Simulation summary

The reaction O-H* + Ru(EtCp)2 → O-Ru(EtCp)* + EtCpH (Ru(EtCp)2 = bis(ethylcyclopentadienyl)ruthenium) at a full inhibitor layer of phenylphosphonic acid (bound by PhPO3H2 + OH* → PC6H6O3* + H2O; 3.4 per nm²) on amorphous SiO<sub>2</sub> with 4.1×10¹⁴ OH/cm² (lateral cell area 1.45 nm², under 10 Pa of gas) was studied in transition-state theory on HSE06-D3(BJ)//r2SCAN+rVV10 (remark: not checked against measurements; a structure isn't fully relaxed; from a constrained structure, not a true saddle; one patch of a glass that a learned potential made; the slab has a lower form; with estimated vibrations), where its log10 of the surface reaction rate constant relative to the adsorbed state, k in s⁻¹, T = 250 °C equals -88.4.
The reaction RuCp2 → Ru(C5H5)* + C5H5* (RuCp2 = bis(cyclopentadienyl)ruthenium) on H-covered Ru(0001) (1 ML, fcc sites) (lateral cell area 1.01 nm², under 10 Pa of gas) was studied in transition-state theory on optB88-vdW//r2SCAN+rVV10 (remark: r2SCAN+rVV10 missed its lab check on sticking probabilities; another reaction may be faster; the saddle covers only part of the step; the saddle may be that of another motion; with estimated vibrations), where its log10 of the surface reaction rate constant relative to the adsorbed state, k in s⁻¹, T = 250 °C equals -5.8.
The reaction HfCp(NMe2)3 → Hf(C5H5)(NMe2)2* + NMe2* (HfCp(NMe2)3 = (cyclopentadienyl)tris(dimethylamido)hafnium) on hydroxylated m-HfO<sub>2</sub>(-111) (2.3 terminal OH/nm², 2.3 bridging OH/nm²) (lateral cell area 1.31 nm², under 10 Pa of gas) was studied in transition-state theory on ωB97M-V//r2SCAN+rVV10 (remark: r2SCAN+rVV10 missed its lab check on sticking probabilities; with estimated vibrations), where its log10 of the surface reaction rate constant relative to the adsorbed state, k in s⁻¹, T = 250 °C equals 8.5.
The reaction Ru(tmm)(CO)3 → Ru(tmm)(CO)2* + CO* (Ru(tmm)(CO)3 = tricarbonyl(trimethylenemethane)ruthenium) at a full inhibitor layer of pyridine (bound by pyridine → C5H4N* + ½ H2; 4.7 per nm²), less one molecule per cell, on pristine Cu(111) (lateral cell area 1.48 nm², under 10 Pa of gas) was studied in transition-state theory on rev-vdW-DF2//r2SCAN+rVV10 (remark: not checked against measurements; an unconfirmed saddle; the inhibitors move aside, over an unknown barrier; with estimated vibrations), where its log10 of the surface reaction rate constant relative to the adsorbed state, k in s⁻¹, T = 250 °C equals -6.9, its common logarithm of the rate coefficient for the reverse process (per second) at 250 °C equals 9.7 and its log10 of the site-normalised forward rate (s⁻¹) at 250 °C, reverse step neglected equals -16.7.